Computed values

Mn2Al (I4/mmm) / DFT-PBEsol / Θ_D (elastic): 678.1 K